transition-state theory on optB88-vdW//r2SCAN+rVV10 (no better than guessing on published processes) predicts that the initial uptake of MoF6 with no inhibitor on bare Mo(110) versus 4H-SiC(0001), with one OH on each top Si atom (precursor partial pressure 10 Pa) (remark: r2SCAN+rVV10 missed its lab check on sticking probabilities; first steps on ideal surfaces, not a film's selectivity; this approach missed its lab check on selectivity; uptake on Mo(110) may be too high; uptake on hydroxylated SiC may be too high) has a log₁₀(r(Mo(110))/r(hydroxylated SiC)), T = 250 °C of 5.0, a log₁₀(r(Mo(110))/r(hydroxylated SiC)), T = 400 °C of 4.9 and a log₁₀(r(Mo(110))/r(hydroxylated SiC)), T = 550 °C of 4.8.